Computed values

perovskite SrTiO3 with 1 Ti replaced by Zr in a supercell of 4 formula units, (111) film, +2% epitaxial strain, P1 phase, pseudocubic setting a ≤ b ≤ c by PBEsol (remark: the same calculation in PBEsol on the r2SCAN+rVV10 structure missed its lab check; for one orientation of the dopants) → optical permittivity along a 5.46, optical permittivity along b 5.51, optical permittivity along c 5.37
amorphous HfF4, reaction Hf* + 4 F* + 3 C2H6(g) → Hf vacancy + HfF(C2H5)3(g) + 3 HF(g) at a top Hf atom (originally bonded to 6 F), 1.39 nm^2 surface supercell by RPBE//r²SCAN+rVV10 (remark: r2SCAN+rVV10 missed its lab check on which materials etch; one site of one small amorphous model) → overall reaction energy per atom removed 8.19 eV